{"compound": "Ag1 Bi3 Zr5", "space_group": "P63/mcm", "method": "DFT-r2SCAN", "heat of formation [eV atom⁻¹]": -0.43}
{"compound": "Dy1 Ga4 V2", "space_group": "I4/mmm", "method": "DFT-r2SCAN", "heat of formation [eV atom⁻¹]": -0.52}
{"compound": "H4 Mn7 O24 P6", "space_group": "P-1", "method": "r2SCAN+U", "heat of formation [eV atom⁻¹]": -2.26}
{"compound": "SrAl2Sb2O7", "space_group": "R32", "method": "DFT-r2SCAN", "heat of formation [eV atom⁻¹]": -2.53}
{"compound": "Ba2SrWO6", "space_group": "C2/m", "method": "DFT-r2SCAN", "heat of formation [eV atom⁻¹]": -3.00}
{"compound": "Ti3W", "space_group": "P21/m", "method": "DFT-r2SCAN", "heat of formation [eV atom⁻¹]": 0.04}
{"compound": "As1 In1 Se1 Zn1", "space_group": "P-4m2", "method": "r2SCAN+rVV10", "heat of formation [eV atom⁻¹]": -0.51}
{"compound": "Mn4 Ni15 Zr1", "space_group": "P4/mmm", "method": "DFT-r2SCAN", "heat of formation [eV atom⁻¹]": -0.23}
{"compound": "Sc3 Te2", "space_group": "Pnma", "method": "DFT-r2SCAN", "heat of formation [eV atom⁻¹]": -1.09}
{"compound": "Rb3AuPb4", "space_group": "Pmmn", "method": "DFT-r2SCAN", "heat of formation [eV atom⁻¹]": -0.37}
{"compound": "Ni1 Sb3 Ti5", "space_group": "P63/mcm", "method": "DFT-r2SCAN", "heat of formation [eV atom⁻¹]": -0.57}
{"compound": "Mn3 O8 P2", "space_group": "P21/c", "lab value": "Mn3 O8 P2 (phase not stated): formation enthalpy -736 kcal/mol (298 K)", "method": "r2SCAN+U", "heat of formation [eV atom⁻¹]": -2.43}
{"compound": "Co4 Gd1 Sn6", "space_group": "I-42m", "method": "DFT-r2SCAN", "heat of formation [eV atom⁻¹]": -0.12}
{"compound": "Na1 Nb6 Se8", "space_group": "I-42m", "method": "DFT-r2SCAN", "heat of formation [eV atom⁻¹]": -0.59}
{"compound": "BiTeSe4", "space_group": "P2/m", "method": "rev-vdW-DF2", "heat of formation [eV atom⁻¹]": -0.08}
{"compound": "Ba1 Ge2 Mn2", "space_group": "I4/mmm", "method": "DFT-r2SCAN", "heat of formation [eV atom⁻¹]": -0.49}